Simulation summary

The etch step (*O)2SiF2 + PF5(g) → (*O)SiF3 + *OPF4 (PF5 breaking the Si-O back bond; once the site has reacted with 1 HF) on a-SiO₂ surface with OH coverage of 4.1 nm⁻² (at the Si that starts bonded to F at 1.57, F at 1.58, O at 1.59 and O at 1.61 Å, whose 1.59 Å bond breaks, 1.45 nm² cell) was studied in transition-state theory on r²SCAN+rVV10 (remark: this method missed its lab check on barriers; one patch of a glass that a learned potential made; one site of one small amorphous model; the surface is metastable, as it has a lower form), where its common logarithm of the rate in s⁻¹ per empty site for crossing the barrier from the gas at 1 Torr and 25 °C equals -12.9, its common logarithm of the rate in s⁻¹ per empty site for crossing the barrier from the gas at 1 Torr and 250 °C equals -7.5, its common logarithm of the rate in s⁻¹ per empty site for crossing the barrier from the gas at 1 Torr and 600 °C equals -4.4, its log base 10 of the per-second reaction rate constant of the adsorbed species at 25 °C equals -10.3, its log base 10 of the per-second reaction rate constant of the adsorbed species at 250 °C equals -1.3 and its log base 10 of the per-second reaction rate constant of the adsorbed species at 600 °C equals 3.5.

Within transition-state theory on ωB97M-V//r²SCAN+rVV10, the etch step (*Si)2Si(OH)2 + H2O(g) → (*Si)Si(OH)3 + *SiH (H2O breaking the Si-Si back bond; once the site has reacted with 1 H2O) on Si(100)-(2×1), with one H on each dimer atom (1.18 nm² cell) (remark: r2SCAN+rVV10 missed its lab check on barriers) is found to have a log10 of the pseudo-first-order rate constant in s⁻¹ per free site, from the gas at 1 Torr and 25 °C of -15.2, a log10 of the pseudo-first-order rate constant in s⁻¹ per free site, from the gas at 1 Torr and 250 °C of -8.0, a log10 of the pseudo-first-order rate constant in s⁻¹ per free site, from the gas at 1 Torr and 600 °C of -4.1, a log10 of the kinetic constant in s⁻¹ for the adsorbed molecule passing over the barrier at 25 °C of -11.5, a log10 of the kinetic constant in s⁻¹ for the adsorbed molecule passing over the barrier at 250 °C of -1.6 and a log10 of the kinetic constant in s⁻¹ for the adsorbed molecule passing over the barrier at 600 °C of 3.7.